[DFT (PBEsol)] WCu in Pm-3m: formation energy from the elements = 0.6 eV/atom
[TPSS] Zn6SeSTe4 in P3: conduction-band effective mass = 0.13 mₑ
[DFT (PBE)] Ge2SiN4 in No. 11, +3% (001) biaxial strain: average volume per atom = 12 Å^3/atom
[GFN1-xTB (tight binding)] SnSi11 in No. 8 (remark: doubtful: the gap is so narrow that the bands may be inverted): conduction-band effective mass = 0.40 mₑ
[DFT (PBE)] ScSbTe3 in Immm, at 4 GPa: density of electronic states g(E) within roughly 0.2 eV on either side of the Fermi level = 0.554 states/eV per atom
[PBE+D3(BJ)] Sn2SSe3 in P-3m1, +2% uniaxial strain along [1-100], other dimensions held: conduction-band effective mass = 0.30 mₑ
[PET-OMat-S (machine-learned potential)] Nd2CuO4 in I4/mmm, +4.5% uniaxial strain along [100], other dimensions held: total energy per atom referenced to zero strain = 18.71 meV atom⁻¹, σ (uniaxial, tension positive) = 9.163 GPa
[DFT (PBEsol)] Sn4As3 in No. 166, under uniaxial strain of +2.4% in the [1-100] direction: a-axis lattice constant = 4.151 Å, cell parameter along the c axis = 35.59 Å, crystallographic density Dx = 6.671 g/cm3, average nearest-neighbour interatomic distance = 2.805 Å, shortest center-to-vertex distance in the Sn coordination polyhedron = 2.767 Å, distance from Sn to its farthest first-shell neighbor = 3.023 Å; vs measured: unstrained Sn4As3 (laitakarite type, R-3m): a = 4.09, c = 36.06 Å
[HSE06@PBE] Na2TeO3 in No. 28, under uniaxial strain of +1.5% in the [100] direction, other dimensions fixed: theoretical VBM–CBM gap = 3.7 eV
[DFT (PBEsol)] Cd2ZnS2Se in No. 44, -1.6% (010) biaxial strain: theoretical VBM–CBM gap = 0.9 eV
[DFT (PBE)] NaLuO2 in I41/amd, +2.25% biaxial strain in the (001) plane (remark: without LO-TO splitting): highest phonon wavenumber at q = 0 (without LO–TO splitting) = 446 cm-1
[r²SCAN+D3(BJ)] Ba2NdSbO6 in No. 148, under uniaxial strain of -3.6% in the [0001] direction (remark: 4f moments left out): magnetic moment = 0.0 μB/atom